{"compound": "Zr6TiNb", "space_group": "I4/mmm", "method": "r2SCAN", "average Bader volume per Zr atom [Å3]": 22.0, "average Bader volume per Ti atom [Å3]": 17.0, "average Bader volume per Nb atom [Å3]": 26.6}
{"compound": "RbK2PuO5", "space_group": "Immm", "method": "r2SCAN+U", "average Bader volume per Rb atom [Å3]": 26.5, "average Bader volume per K atom [Å3]": 20.0, "average Bader volume per Pu atom [Å3]": 12.8, "average Bader volume per O atom [Å3]": 16.6}